KBr(100) (Fm-3m)/Y6WO12(11-20) (R-3) interface by r2SCAN+rVV10 with HSE06 band edges -> valence band offset (KBr relative to Y6WO12) -0.810 eV, conduction band offset (KBr relative to Y6WO12) 0.290 eV
ZnS(110) (F-43m)/SbI3(01-12) (R-3) interface, coincidence cell 3 by r2SCAN+rVV10 with HSE06 band edges -> valence band offset (ZnS relative to SbI3) -0.321 eV, conduction band offset (ZnS relative to SbI3) 0.894 eV
KMgF3(110) (Pm-3m)/Sr3GeO(100) (Pnma) interface by r2SCAN+rVV10 with HSE06 band edges -> valence band offset (KMgF3 relative to Sr3GeO) -8.66 eV, conduction band offset (KMgF3 relative to Sr3GeO) 0.476 eV
P21/c HfO2(11-1) on F-43m CdTe(100) by r2SCAN+rVV10 with HSE06 band edges -> valence band offset (HfO2 relative to CdTe) -3.21 eV, conduction band offset (HfO2 relative to CdTe) 1.17 eV
K2Pt(111) (Fm-3m)/MoTe2(0001) (P6_3/mmc) interface by r2SCAN+rVV10 with HSE06 band edges -> valence band offset (K2Pt relative to MoTe2) 0.733 eV, conduction band offset (K2Pt relative to MoTe2) 1.35 eV
F-43m SiGe(110) on I41/a SrAu2O4(110) by r2SCAN+rVV10 with HSE06 band edges -> valence band offset (SiGe relative to SrAu2O4) 1.84 eV, conduction band offset (SiGe relative to SrAu2O4) -0.279 eV
Pm-3m KZnF3(110) on Fm-3m CaF2(110) by r2SCAN+rVV10 with HSE06 band edges -> valence band offset (KZnF3 relative to CaF2) 0.944 eV, conduction band offset (KZnF3 relative to CaF2) -2.17 eV
SrF2(110) (Fm-3m)/ZnSnAs2(100) (I-42d) interface, coincidence cell 2 by r2SCAN+rVV10 with HSE06 band edges -> valence band offset (SrF2 relative to ZnSnAs2) -5.78 eV, conduction band offset (SrF2 relative to ZnSnAs2) 2.64 eV
Fm-3m NaI(100) on Pmn21 Cu3PSe4(010) by r2SCAN+rVV10 with HSE06 band edges -> valence band offset (NaI relative to Cu3PSe4) -1.31 eV, conduction band offset (NaI relative to Cu3PSe4) 2.08 eV
AgCl(100) (Fm-3m)/NdS2(100) (P2_1/c) interface by r2SCAN+rVV10 with HSE06 band edges (remark: 4f levels left out) -> valence band offset (AgCl relative to NdS2) -0.696 eV, conduction band offset (AgCl relative to NdS2) 0.646 eV
BaO(100) (Fm-3m)/Ba2TiO4(001) (P2_1/c) interface by r2SCAN+rVV10 with HSE06 band edges -> valence band offset (BaO relative to Ba2TiO4) 1.34 eV, conduction band offset (BaO relative to Ba2TiO4) -1.20 eV
TiO2(101) (I4_1/amd)/Cu2GeS3(010) (Cc) interface by r2SCAN+rVV10 with HSE06 band edges -> valence band offset (TiO2 relative to Cu2GeS3) -2.82 eV, conduction band offset (TiO2 relative to Cu2GeS3) -0.459 eV
RbF(100) (Fm-3m)/BaTiO3(010) (Amm2) interface, coincidence cell 3 by r2SCAN+rVV10 with HSE06 band edges -> valence band offset (RbF relative to BaTiO3) -3.27 eV, conduction band offset (RbF relative to BaTiO3) 0.960 eV
KTaO3(110) (Pm-3m)/CuInSe2(110) (I-42d) interface by r2SCAN+rVV10 with HSE06 band edges -> valence band offset (KTaO3 relative to CuInSe2) -2.87 eV, conduction band offset (KTaO3 relative to CuInSe2) -0.178 eV
YAlO3(100) (Pnma)/ScAlO3(001) (Pnma) interface by r2SCAN+rVV10 with HSE06 band edges -> valence band offset (YAlO3 relative to ScAlO3) -0.482 eV, conduction band offset (YAlO3 relative to ScAlO3) 0.338 eV
Fm-3m CeO2(110) on I-42d CuAlSe2(110) by r2SCAN+rVV10 with HSE06 band edges -> valence band offset (CeO2 relative to CuAlSe2) -2.05 eV, conduction band offset (CeO2 relative to CuAlSe2) -0.877 eV
YFeO3(100) (Pnma)/ZnS(110) (F-43m) interface by r2SCAN+rVV10 with HSE06 band edges -> valence band offset (YFeO3 relative to ZnS) -1.33 eV, conduction band offset (YFeO3 relative to ZnS) -1.11 eV
P4/nmm PbClF(001) on P-3m1 Ba5Nb4O15(0001) by r2SCAN+rVV10 with HSE06 band edges -> valence band offset (PbClF relative to Ba5Nb4O15) -1.81 eV, conduction band offset (PbClF relative to Ba5Nb4O15) -1.63 eV
CdTe(100) (F-43m)/HgCdTe2(001) (P-4m2) [zincblende (100)] interface by r2SCAN+rVV10 with HSE06 band edges -> valence band offset (CdTe relative to HgCdTe2) -0.210 eV, conduction band offset (CdTe relative to HgCdTe2) 0.649 eV
GaP(100) (F-43m)/HfO2(001) (P4_2/nmc) interface by r2SCAN+rVV10 with HSE06 band edges -> valence band offset (GaP relative to HfO2) 4.07 eV, conduction band offset (GaP relative to HfO2) -0.0173 eV
Na2Te(111) (Fm-3m)/Rb2Te(111) (Fm-3m) interface by r2SCAN+rVV10 with HSE06 band edges -> valence band offset (Na2Te relative to Rb2Te) -0.740 eV, conduction band offset (Na2Te relative to Rb2Te) -0.541 eV
NaI(100) (Fm-3m)/CaO2(001) (I4/mmm) interface by r2SCAN+rVV10 with HSE06 band edges -> valence band offset (NaI relative to CaO2) 0.299 eV, conduction band offset (NaI relative to CaO2) -0.342 eV
CaO(100) (Fm-3m)/B(11-20) (R-3m) interface by r2SCAN+rVV10 with HSE06 band edges -> valence band offset (CaO relative to B) -3.72 eV, conduction band offset (CaO relative to B) -0.465 eV
BaF2(110) (Fm-3m)/Ba2ZrO4(110) (I4/mmm) interface, coincidence cell 3 by r2SCAN+rVV10 with HSE06 band edges -> valence band offset (BaF2 relative to Ba2ZrO4) -3.19 eV, conduction band offset (BaF2 relative to Ba2ZrO4) 1.03 eV